Computed values

| Crystal | Case | Theory | Remark | Result |
|---|---|---|---|---|
| Ge_Ni in FM Ni(111) (site depth 2.0 Å) | - | rev-vdW-DF2 | - | height of Ge relative to the top atomic plane of the clean surface -1.98 Å; Ge displacement from the ideal lattice site 0.02 Å; shortest Ge–Ni distance 2.47 Å; Bader charge on Ge 0.31 e; change in the slab's magnetic moment -2.8 μB; Δr_max (host atoms) 0.04 Å |
| gaseous GaH(NH3)⁻ | doublet, in loosely held pieces, anion of: amminehydridogallium | ωB97X-D3(BJ) | the ion is at best metastable | net atomic charge of gallium in the Hirshfeld scheme -0.67 e; integrated spin density on the Ga atom (Hirshfeld partitioning) 0.91 |
| amorphous InGaZnO4 quenched at 270 K/ps | O atom (bonded to 2 In and 1 Ga; 3.30 Å from the defect) at an O vacancy (charge 0; the missing O was bonded to 1 In, 2 Ga and 1 Zn; nearest metals Ga at 1.5 Å, Zn at 1.7 Å, Ga at 2.4 Å, In at 2.5 Å and In at 3.5 Å) | r²SCAN | such values missed their lab check; a learned potential made the glass | C_Q (e²qQ/h) of ¹⁷O 5.21 MHz; EFG asymmetry parameter η 0.30 |
| amorphous SiBCN containing 8 atomic percent hydrogen (modeled as Si28B24N54C8H10) | reaction Si-N + H2O → Si-OH + H-N of one molecule with one Si-N bond, attack on the Si of an SiN4 unit at one 1.84 Å bond chosen for a low saddle point, leaving N shared by 3 Si at 108° and 129° to that bond | r2SCAN+rVV10 | this method missed its lab check on reaction energies; the glass is a bond-switching model; this glass's gap and easiest reactions may be those of defects | Gibbs free energy of reaction at 25 °C with each gas at 1 bar -1.57 eV; Gibbs free energy of reaction at 400 °C with each gas at 1 bar -0.94 eV; Gibbs free energy of reaction at 900 °C with each gas at 1 bar -0.14 eV |